First-principles data

Tl2Cr2SnS6 (space group P-31m); r2SCAN; occupied Sn 5s band centre relative to the VBM: -8.09 eV; number of electrons in occupied 5p states per Sn atom: 2.0; number of electrons in occupied 3p states per S atom: 4.7; occupied S 3p band centre relative to the VBM: -2.64 eV
Cl6CrGeTl (space group #149); r²SCAN+U+rVV10; energy above the convex hull: 67 meV/atom; crystal density: 3.57 g/cm3; SOC-corrected formation energy: -1.120 eV/atom